Computed values

Compound  Case  Functional  h_Sc above the clean-surface top atomic plane [Å]  Δr(Sc) relative to the lattice site [Å]  d_min(Sc–Si) [Å]  d_min(Sc–Ni) [Å]  net Bader charge of Sc [e]  Largest host-lattice atomic displacement u_max [Å]
single Sc-for-Ni substitution 5.0 Å under the mixed Ni–Si termination of NiSi(010)  axes b < a < c  rev-vdW-DF2  -4.84  0.32  2.52  2.61  1.26  0.42